Within DFT-PBEsol, MgCu4Sn (F-43m) is found to have a mean density of states in a window of roughly ±0.4 eV centred on E$_{F}$ of 0.193 states/eV per atom.
Cd4 La1 (Fmmm) was studied in WC, where its mean density of states in a window of roughly ±0.4 eV centred on E$_{F}$ equals 0.675 states/eV per atom.
Ca1 Hg1 (Cmmm) (with +1% equibiaxial strain applied parallel to (110)) was studied in vdW-DF-cx, where its mean density of states in a window of roughly ±0.4 eV centred on E$_{F}$ equals 0.599 states/eV per atom.
Within DFT-r2SCAN, L11 NiCu (R-3m) (remark: doubtful) is found to have a mean density of states in a window of roughly ±0.4 eV centred on E$_{F}$ of 0.805 states/eV per atom, a spin polarization near the Fermi level of -39.81 % and a largest local magnetic moment (spin contribution) of 0.321 μB.
W$_\text{Hf}$ in C15 HfV$_{2}$ (Fd$\bar{3}$m) (25% W-doped) was studied in DFT-PBEsol, where its mean density of states in a window of roughly ±0.4 eV centred on E$_{F}$ equals 1.566 states/eV per atom.
Within optB88-vdW, V$_\text{N}^{×}$ (next to 3 Hf and 3 Ti) in Hf1 N3 Ti1 Zr1 (P3m1) (supercell of 24 atoms) is found to have a mean density of states in a window of roughly ±0.4 eV centred on E$_{F}$ of 0.387 states/eV per atom.
Te$_\text{Sb}^{×}$ in Sb1 Te2 (P$\bar{3}$m1) (supercell of 27 atoms) was studied in DFT-PBEsol, where its mean density of states in a window of roughly ±0.4 eV centred on E$_{F}$ equals 0.520 states/eV per atom.
In substituting for Si (next to 4 Si) in SnSi3 (P-6m2) (1 in 24) was studied in DFT-PBE (remark: doubtful: the k-mesh, or the interpolation on it, may be too coarse), where its mean density of states in a window of roughly ±0.4 eV centred on E$_{F}$ equals 0.107 states/eV per atom.
V$_\text{Ta}^{×}$ in Co3 Cu1 Ta1 W1 (R3m) (supercell of 24 atoms) was studied in DFT (LDA), where its mean density of states in a window of roughly ±0.4 eV centred on E$_{F}$ equals 1.264 states/eV per atom.
NbWS2Te2 (P-6m2) was studied in LAK, where its mean density of states in a window of roughly ±0.4 eV centred on E$_{F}$ equals 0.507 states/eV per atom.
As1 Cu1 Si1 Zr1 (P4/nmm) was studied in DFT-PBE, where its mean density of states in a window of roughly ±0.4 eV centred on E$_{F}$ equals 0.186 states/eV per atom.
Within LDA (VWN), Ni7 Pt1 (Fm$\bar{3}$m) is found to have a mean density of states in a window of roughly ±0.4 eV centred on E$_{F}$ of 1.600 states/eV per atom, a spin polarization near the Fermi level of -59.51 % and a largest local magnetic moment (spin contribution) of 0.775 μB.
Fe1 Ni1 Pt2 (P4/mmm) was studied in BLYP, where its mean density of states in a window of roughly ±0.4 eV centred on E$_{F}$ equals 0.940 states/eV per atom, its spin polarization near the Fermi level equals -53.51 % and its largest local magnetic moment (spin contribution) equals 3.066 μB.
Within DFT-PBE, As$_\text{Si}$ in Ge1 Si1 (Iba2) (12.5% As-doped) is found to have a mean density of states in a window of roughly ±0.4 eV centred on E$_{F}$ of 0.258 states/eV per atom.
Within DFT-PBE, ZrNbO4 (P-4m2) (remark: doubtful) is found to have a mean density of states in a window of roughly ±0.4 eV centred on E$_{F}$ of 0.502 states/eV per atom.
Within DFT-PBEsol, C1 N2 Nb1 Ti2 (P3m1) is found to have a mean density of states in a window of roughly ±0.4 eV centred on E$_{F}$ of 0.403 states/eV per atom.
Within DFT-PBEsol, C3 Ta1 Ti1 W1 (Imm2) is found to have a mean density of states in a window of roughly ±0.4 eV centred on E$_{F}$ of 0.354 states/eV per atom.
Na1 Th3 (Pm$\bar{3}$m) was studied in DFT-PBEsol, where its mean density of states in a window of roughly ±0.4 eV centred on E$_{F}$ equals 1.451 states/eV per atom.
K1 Pb2 (Fd$\bar{3}$m) was studied in PBEsol+D3(BJ), where its mean density of states in a window of roughly ±0.4 eV centred on E$_{F}$ equals 0.354 states/eV per atom.
Within DFT-PBE, Ca$_\text{Sr}$ in Pt1 Si1 Sr1 (P2$_{1}$3) (12.5% Ca-doped) is found to have a mean density of states in a window of roughly ±0.4 eV centred on E$_{F}$ of 0.270 states/eV per atom.
Ta substituting for Sc in B2 ScRu (Pm-3m) (1 in 16) was studied in DFT-PBEsol, where its mean density of states in a window of roughly ±0.4 eV centred on E$_{F}$ equals 0.781 states/eV per atom.
Within DFT (LDA), Ir3 O8 W1 (Immm) is found to have a mean density of states in a window of roughly ±0.4 eV centred on E$_{F}$ of 0.457 states/eV per atom.
Within PBE+D3(BJ), V$_\text{Pt}^{×}$ in CdI2-type PtSe$_{2}$ (27-atom simulation cell, -1.5% equibiaxial strain parallel to (0001)) is found to have a mean density of states in a window of roughly ±0.4 eV centred on E$_{F}$ of 0.368 states/eV per atom.
Within PBE+D3(BJ), Pb substituting for Ag (site 2 of 2) in 4H-Ag (P63/mmc) (1 in 36) is found to have a mean density of states in a window of roughly ±0.4 eV centred on E$_{F}$ of 0.257 states/eV per atom.